According to r2SCAN, intermetallic SrMgRhZn (No. 160) has a reflectance (λ = 450 nm) of 59 %, a reflectance (λ = 550 nm) of 57 %, a reflectance (λ = 633 nm) of 57 % and a reflectance (λ = 650 nm) of 57 %.